First-principles data

amorphous Ga2O3, Ga atom (neighbours O at 1.90, 1.94, 1.96, 1.96 and 1.98 Å; nearest metal Ga at 2.88 Å; 2.7 Å from the defect) at an O vacancy (charge +2; the missing O was bonded to 4 Ga; nearest metals Ga at 2.0 Å, Ga at 2.1 Å, Ga at 2.5 Å, Ga at 2.7 Å and Ga at 3.1 Å) / r2SCAN ΔSCF (remark: not checked against measurements; a learned potential made the glass; without the cell's charged background, about 0.2 eV higher per unit of positive charge) / Ga 2p XPS binding energy shift vs. the mean over Ga atoms in the defect-free film: 0.18 eV
w-AlN(0001) parallel-plate capacitor (HfN(110) plates, shorted, V = 0), 8 cation planes thick, rock-salt HfN strained to fit the film, abrupt single-domain model, at the interface that the polarization points toward / r2SCAN+rVV10 (remark: not checked against measurements; the film reconstructed here) / areal density of Al(film)–N(electrode) contacts: 4.8 per nm² / d_min(Al_film–N_electrode): 1.92 angstrom / average Al(film)–N(electrode) bond length: 1.97 angstrom / areal density of N(film)–Hf(electrode) contacts: 4.8 per nm² / d_min(N_film–Hf_electrode): 2.31 angstrom / average N(film)–Hf(electrode) bond length: 2.61 angstrom
TiN(111) slab capped by a complete layer of NH in place of the next N plane, O atom (bonded to 2 O, and to Ti of the surface) of intact adsorbed O3, adsorbed at a surface density of 1.08 × 10¹⁴ per cm² / RPBE ΔSCF on r2SCAN+rVV10 geometries (remark: its lab check passed, but had no case like this; an idealized termination; at best metastable, as a reacted form is lower; a bond of the surface opens) / O 1s core-level binding energy relative to E_F (calibrated against one experimental peak): 533.96 eV
amorphous SiO2 with 1.4 free OH per nm², ligand transfer O* + COCl2 → O-COCl* + Cl*, which hands Cl to a top Si atom (originally bonded to 4 O), 1.45 nm² cell / transition-state theory on ωB97M-V//r2SCAN+rVV10 with a CCSD(T) cluster correction (remark: not checked against measurements; one patch of a glass that a learned potential made; the site is in a strained three-membered ring; the surface is metastable, as it has a lower form) / log10 of the reaction rate per free site (s⁻¹) from the gas at 1 Torr and 150 °C: -15.3 / log10 of the reaction rate per free site (s⁻¹) from the gas at 1 Torr and 250 °C: -12.3 / log10 of the reaction rate per free site (s⁻¹) from the gas at 1 Torr and 350 °C: -10.2 / base-10 logarithm of the forward rate constant in s⁻¹ at 150 °C, with the adsorbed state as the initial state: -9.8 / base-10 logarithm of the forward rate constant in s⁻¹ at 250 °C, with the adsorbed state as the initial state: -5.7 / base-10 logarithm of the forward rate constant in s⁻¹ at 350 °C, with the adsorbed state as the initial state: -2.8
polar orthorhombic HfO₂ (space group Pca2₁, no. 29), pair made of a F substitutional on O and a Zr substitutional on Hf (F_O–Zr_Hf), charge 0, spin 1/2, on the O site with 3 Hf at a mean 2.10 Å, about C1 symmetry, nucleus: Hf with 7 O at 2.05 to 2.20 Å, 3.35 Å from the atom with the most spin / HSE (remark: hardly checked against measurements for such a metal; the electron may be partly the host's own; the isotropic part lacks core polarization) / ¹⁷⁷Hf principal hyperfine coupling constant (smallest in magnitude): -3.81 MHz / principal component of A(¹⁷⁷Hf) with the second-largest magnitude: -5.85 MHz / largest-magnitude principal value of the ¹⁷⁷Hf hyperfine tensor: -7.14 MHz
the aqueous cleavage of the Ge-Ge bond of Ge(GeH3)3-GeH3 (a cluster model of germanium) by acid hydrolysis with H3O⁺, 3 further explicit waters, etchant at 1 mol/L, direct path with no adduct / ωB97M-V/C-PCM//B3LYP-D4 (remark: this method missed its lab check) / reactant-complex free energy at 25 °C, referenced to the free reactants: 60.0 kJ/mol / G(TS) − G(separated reactants) at 25 °C for forming Ge-O, breaking Ge-Ge and transferring 2 H: 225.8 kJ/mol / Gibbs energy ΔG of the post-reactive complex relative to the reactants at infinite separation (25 °C): 78.9 kJ/mol
cubic C (space group Fd3̄m, no. 227), Nb at a substitutional site (Nb_C), overall spin moment 0 μB when the defect charge is +1, 1 μB when it is 0 / HISS (remark: such values missed their lab check) / emission FWHM at 0 K for electron capture in charge state +1: 0.20 eV
cleavage of SiH₂I₂* into SiHI₂* + H* on a NiSi₂(111) slab terminated by Si and pre-covered by 5.2 CH₂CHCH₂ per nm², in-plane cell area 1.15 nm² / harmonic transition-state theory on r2SCAN+rVV10//rev-vdW-DF2 (remark: the same calculation in rev-vdW-DF2 missed its lab check on clean surfaces' barriers; the layer has a lower arrangement that the search missed; the surface itself rearranges; the search may have missed a lower arrangement of the layer; the barrier may be too low, as DFT didn't follow the whole path) / log10 γ (reaction probability per gas-phase collision with the surface, no blocking by the layer, 300 °C): -9.3
Zr₂Al₂O₇ in the amorphous state, reaction Al-O + HCl → Al-Cl + H-O of one molecule with one Al-O bond, at one 1.85 Å bond picked for a low transition state, with the attacked Al bonded to 5 O, and the leaving O to 1 Al and 3 Zr at angles of 91°, 101° and 110° to the bond, before the molecule comes / r2SCAN+rVV10 (remark: a learned potential made the glass) / net Bader charge of the aluminum atom under attack: 2.50 e / Bader charge of the leaving oxygen: -1.44 e
reaction Zr(N(CH3)2)2* → Zr(CH3NCH2)(N(CH3)2)* + H* on Al-terminated D023-ZrAl3(110) / optB88-vdW//rev-vdW-DF2 (remark: the same calculation in rev-vdW-DF2 missed its lab check; the barrier may be too low, as DFT didn't follow the whole path) / energy barrier for the surface reaction from the adsorbed initial state: 0.60 eV
aqueous conversion of [Sn(C2H8NO)2(OH)2]²⁺ (distorted seesaw, singlet, ligand bound by 2 alcohol OH, protonated at amine N ×2 and coordinated alcohol O ×2) to [Sn(C2H7NO)(C2H8NO)(OH)]²⁺ (seesaw, singlet, ligand bound by 2 alcohol OH and 1 amine N, protonated at amine N and coordinated alcohol O ×2), balanced by liquid water; ligand, in any protonation state: ethanolamine / ωB97M-V/SMD//B3LYP-D4 with no outer waters (remark: not checked against measurements) / standard Gibbs free energy change at 25 °C: -0.7 kJ/mol
amorphous In-Ga-Zn oxide (In:Ga:Zn = 2:3:1), O atom (bonded to 2 In and 1 Ga; to 1 In and 2 Ga without the defect; 3.22 Å from the defect) at an O vacancy (charge 0; the missing O was bonded to 2 In and 1 Ga; nearest metals Ga at 1.5 Å, In at 2.4 Å, In at 2.5 Å, Zn at 2.9 Å and Ga at 2.9 Å) / r²SCAN (remark: such values missed their lab check; a learned potential made the glass) / ¹⁷O quadrupolar coupling constant C_Q: 5.28 MHz / η_Q: 0.27
HCO adsorbed on Ru(0001) precovered with 1.3 dmpd per nm², 1.59 nm² cell, dmpd: 2,4-dimethylpentadienyl / rev-vdW-DF2 (remark: an adsorbed state may be short-lived) / shortest C–Ru bond length between adsorbate and surface: 1.98 angstrom / shortest O–Ru bond length between adsorbate and surface: 2.15 angstrom / C-H bond length of the adsorbed species: 1.11 angstrom / C-O bond length of the adsorbed species: 1.27 angstrom
SiO₂ on (111) silicon, O vacancy (charge 0; 1.0 Å into the amorphous SiO2 from the interface; nearest its centre are Si at 1.2 Å, Si at 1.4 Å and O at 2.2 Å) in a stack / PBEsol on HSE06 geometries (remark: atoms' shifts narrowly missed their lab check; one small model of the interface) / mean initial-state Si 2p core-electron binding energy shift (ΔCEBE) induced by the defect on 2 atoms lying 3.9 Å from its centre: -0.01 eV / initial-state Si 2p BE with the defect minus that without it, for one atom 4.0 Å from the defect center: -0.01 eV
Si, pair made of S at a substitutional site and Zn at a substitutional site (S_Si–Zn_Si), charge +1, spin 1/2, about Cs symmetry, nucleus: Si with 4 Si at 2.35 to 2.36 Å, 3.81 Å from the atom with the most spin, mean of 2 alike, the lower in isotropic coupling's size of 2 such / HSE (remark: probably depends on the cell's size) / net spin within the atom's Voronoi cell: 0.015 electrons / net s-electron spin within the atom's projector augmented-wave sphere: 0.001 electrons / N_p↑ − N_p↓ in the atom's PAW sphere: 0.007 electrons
the reaction CH3CHCH2* → CH2CHCH2* + H* on Ni-terminated δ-Ni2Si(100) (axes b < a < c) precovered with 13.4 Si per nm², 1.05 nm² cell / optB88-vdW//rev-vdW-DF2 (remark: the same calculation in rev-vdW-DF2 missed its lab check on clean surfaces' barriers; the surface itself rearranges; the barrier may be too high, as the path starts above the reactants' lowest state) / energy barrier for the surface reaction from the adsorbed initial state: 1.52 eV / transition-state energy relative to the separately adsorbed products: 1.43 eV
amorphous In-Ga-Zn oxide (In:Ga:Zn = 1:4:1), Ga atom (bonded to 5 O; 3.28 Å from the defect) at interstitial H (charge -1; as H on metal; nearest metals Ga at 1.7 Å, Zn at 1.9 Å, Ga at 2.5 Å, Ga at 2.6 Å and Ga at 3.2 Å) / r²SCAN (remark: not checked against measurements; a learned potential made the glass; usually not the lowest form at this charge; without the cell's charged background, about 0.2 eV higher per unit of positive charge; with the core hole its sign may differ) / Ga 1s BE shift (initial state only) vs. mean Ga BE of the defect-free film: -0.12 eV / Ga 1s binding energy shift in the initial-state approximation, relative to the same atom without the defect: -0.02 eV
attack of aqueous F⁻, accompanied by NH₄⁺, on SiGe (modeled by the GeH(SiH₃)(OH)-SiH₃ cluster) with rupture of the Ge–Si bond, 3 additional explicit water molecules, 1 M preassociated etchant, direct pathway without adduct formation / LC-ωPBE-D3(BJ)/SMD//B3LYP-D4 (remark: this method missed its lab check) / reactant-complex free energy at 25 °C, referenced to the free reactants: 26.2 kJ/mol / Gibbs free energy of the intermediate (bond cleaved, new group on the central atom) relative to the separated reactants at 25 °C: 149.1 kJ/mol / Gibbs energy ΔG of transition state 2 (transfer of hydrogen) relative to the infinitely separated reactants at 25 °C: 146.2 kJ/mol / Gibbs energy ΔG of the post-reactive complex relative to the reactants at infinite separation (25 °C): 25.6 kJ/mol
RuTi (space group Pm-3m), In migration by the vacancy mechanism, on Ru's site, paired with a vacancy of Ru / r²SCAN (remark: not checked against measurements; a structure wasn't relaxed in its final electronic state) / impurity–vacancy binding energy (positive if attractive): 0.13 eV
theta-Al₂O₃, pair made of a Si substitutional on Al and a vacant O site (Si_Al–Vac_O), charge 0, spin 1/2, on the Al site with 4 O at a mean 1.77 Å and the O site with 3 Al at a mean 1.79 Å, about C1 symmetry, nucleus: Al with 5 O at 1.87 to 2.04 Å, with the most spin / HSE (remark: the isotropic part lacks core polarization) / isotropic component of the aluminum-27 hyperfine interaction: 540 MHz / axial part b of the aluminum-27 hyperfine interaction (A∥ = A_iso + 2b): 22.9 MHz
diffusion of the pair of substitutional C and a vacancy on Si sites along the Σ5 (310)[001] symmetric tilt grain boundary in fluorite CoSi2 / r²SCAN (remark: not checked against measurements; a path might leave an antisite behind; a lower path may exist) / migration barrier along [13̄0]: 3.71 eV
H at an interstitial site in amorphous In-Ga-Zn oxide (In:Ga:Zn = 3:1:2 at. ratio) / r²SCAN (remark: a learned potential made the glass; the activation energy is too high, to judge by measurements) / spread (σ) between samples of the long-range migration energy barrier from the most stable site, charge +1: 0.15 eV
clean Co(0001), Hf atom (bonded to 4 I, and to 3 Co of the surface) of intact adsorbed HfI4, adsorbed at a surface density of 1.19 × 10¹⁴ per cm² / RPBE ΔSCF on r2SCAN+rVV10 geometries (remark: not checked against measurements; about the mean of a spin-split line; less sure for a transition metal in a compound) / Hf 4f7/2 BE shift from Hf with 4 bonded I neighbors in HfI₄ vapor (WF of the adsorbate-free surface added): -2.77 eV
Sn atom dissolved interstitially in amorphous La₂O₃, net charge 0, mean of per-cell minimum-energy sites / HSE06 on r2SCAN geometries (remark: not checked against measurements; a learned potential made the glass; the glass settled further in some cells; this method may prefer other sites) / solution energy referenced to the isolated Sn atom: -1.35 eV
Ni3Si (space group Pm-3m), Li on Ni's site, rich limits set by the pure elements or spontaneous vacancies, ignoring other compounds / r²SCAN (remark: not checked against measurements) / heat of solution of bulk lithium at the Ni-rich limit: 0.35 eV / heat of solution of bulk lithium at the Si-rich limit: -0.23 eV
reaction Hf(MeCp)(CH3)* → Hf(CH3)* + (MeCp)* on Hf/N-terminated HfN(100) / optB88-vdW//rev-vdW-DF2 (remark: this method puts whole depositions too far uphill) / ΔE_r (each adsorbed species calculated separately): 1.19 eV
ZrO₂(1̄11) (monoclinic, hydroxylated, bridging OH at 4.5 nm⁻²), C atom (in C7H12NZr; bonded to 3 H and N; one of 2 alike) of the adsorbed product of the step O-Zr(C5H5)(NMe2)2* → O-ZrH(C5H5)(NMe2)* + MeN=CH2 (earlier: ZrCp(NMe2)3 binds at O-H and loses NMe2 as HNMe2), adsorbed at a surface density of 0.75 × 10¹⁴ per cm² / HSE06 ΔSCF on r2SCAN+rVV10 geometries (remark: its lab check passed, but had no case like this; the product may have lower forms) / E_B(C 1s) (adsorbate-free surface E_vac = 0, calibrated to one experimental line): 290.10 eV
step SiCl₄* → SiCl₃* + Cl* on Si-precovered CsCl-type RuSi(110) (Ru/Si termination, 14.4 Si nm⁻²), in-plane cell area 0.97 nm² / harmonic transition-state theory on rev-vdW-DF2 (remark: this method missed its lab check on clean surfaces' barriers; the surface itself rearranges; DFT didn't follow the whole path) / log10 of the site-normalized backward rate constant in s⁻¹ at unit coverages, 300 °C: -1.3
the reactant complex of the gas-phase reaction MoO2(acac)2 + C6H5OH → MoO2(OC6H5)(acac) + Hacac, singlet; second reactant: a molecular model of a phenolic hydroxyl; surface modeled: an oxidised carbon mask, or a resist; Hacac: acetylacetone (enol), acac: acetylacetonate / ωB97X-D3(BJ) / r(Mo–O) of the scissile bond: 1.98 angstrom / Mo-O Mayer bond order (bond broken by the reaction): 1.05 / r(H–O) of the scissile bond: 0.98 angstrom / H-O Mayer bond order (bond broken by the reaction): 0.93 / Mo-O internuclear distance for the bond formed in going from reactants to products: 3.82 angstrom / MBO of the Mo–O bond that forms in the reaction: 0.00
hydroxylated wurtzite ZnO(0001) with 5.6 bridging OH/nm², reaction OH* + H2S → SH* + H2O (surface group's replacement), A = 1.08 nm² per surface cell / ωB97M-V//r2SCAN+rVV10 (remark: not checked against measurements; the polar slab has an unscreened field) / E_ads before reaction (negative = bound): -0.41 eV / energy change from the separated reactants to the separated products, at the energetically preferred site found: -0.64 eV
Ti substituting for Al at the Σ11 (113)[1-10] symmetric tilt grain boundary in L12 Al3Sc, 0.9 solute atoms per nm² / r2SCAN + Landauer transport (remark: this method missed its lab check on pure metals' clean boundaries; the functionals differ widely on the added resistance; what a magnetic solute adds depends strongly on the functional; the functionals differ on the solute's moment; may not be converged) / ΔRA relative to the clean boundary: -0.12 fΩ m² / ASR (area-specific resistance): 1.62 fΩ m² / average reflection probability R: 48.1 % / area-normalised Landauer conductance, G/A: 0.2970 ×10¹⁵ S/m²
the aqueous cleavage of the Si-O bond of Si(CH3)(OH)2-OSiH3 (a cluster model of a low-k organosilicate) by HF2⁻, 6 further explicit waters, etchant at 1 mol/L, associative path / ωB97M-V/C-PCM//B3LYP-D4 (remark: this method missed its lab check) / maximum Gibbs energy rise from the reactants or any minimum to a later transition state at 25 °C: 69.0 kJ/mol / log10 k (Eyring, per bond, k in s⁻¹, 25 °C, 1 M etchant): 0.7